Computed values

Task: estimate the self-consistent phonons (a learned potential corrected by r2SCAN, on DFT's structure as the potential relaxed it when warm) result for Sc3GeS2 (Immm) (temperature: 300).
Answer: static frequency of the softest supercell mode at 300 K from SCPH with an r2SCAN-corrected MLIP 51 cm⁻¹, static ω of the softest cell-doubling phonon (T = 300 K, SCPH, r²SCAN-corrected ML potential) 84 cm⁻¹, static SCPH frequency of the lowest zone-center optical mode at 300 K using an r2SCAN-corrected MLIP 134 cm⁻¹, σ^A (300 K, SCPH, r²SCAN-corrected MLIP, incl. zero-point motion) 0.19, mean atomic volume at 300 K by SCPH with an r²SCAN-corrected machine-learned force field 19.08 Å3/atom and SCPH phonon free energy at 300 K using a machine-learned potential corrected to r2SCAN 1.8 meV atom⁻¹